According to r2SCAN+rVV10, SiBOxNy glass (Si:B = 84:16, O:N = 26:74) (remark: a learned potential made the glass) has a longitudinal sound speed c_L of 9.07 km/s and a transverse sound speed c_T of 5.20 km/s.

At the r2SCAN+rVV10 level, amorphous La54Al46 oxide (remark: a learned potential made the glass; this method failed its lab check; its conductivities tend to be low) shows a κ_AF at room temperature of 0.755 W/mK and a D_th at room temperature of 0.351 mm²/s.

At the r2SCAN+rVV10 level, La0.56Al0.44O1.5 glass (remark: a learned potential made the glass) shows a dens. of 5.13 g/cm3.

At the HSE06 level, a substitutional lead impurity at the aluminum site in O0.6Al0.4 glass (site-averaged) (remark: this method failed its lab check; a learned potential made the glass) shows an ε(+/0) − E_v of 2.24 eV, an E_c − ε(+/0) of 3.22 eV, an ε(0/−) − E_v of 1.91 eV, an E_c − ε(0/−) of 3.55 eV, an ε(+/−) − E_v of 2.08 eV and an E_c − ε(+/−) of 3.39 eV.